Cr3CoY4O12 in P-1 | r²SCAN+U shifted to the HSE06 gap | n (λ = 589 nm, E nearly ⊥ ab): 2.20 | real part of the refractive index at 589 nm with the electric field 9° off the a axis: 2.22 | refractive index at 589 nm for light polarized along b: 2.24
Ba2TiO4 (barium orthotitanate) in P21/c | r²SCAN shifted to the HSE06 gap | refractive index along the c axis at 589 nm: 1.92 | n(589 nm) for E ⊥ bc: 1.94 | refractive index at 589 nm for light polarized along b: 1.96 [expt.: refractive index = 1.891 (at 589 nm, least principal value)]